Simulation summary

Calculations on the (110) surface of BCT-ZnO (13.7 Å film) with r²SCAN+D3(BJ) yield an ionization energy of 6.08 eV. As measured, ZnO (P63mc) has an ionisation energy of 7.47 eV (valence band maximum relative to vacuum).
Calculations on a (110)-oriented film of MgO (about 12 Å thick) with DFT (PBEsol) yield an ionization energy of 4.67 eV.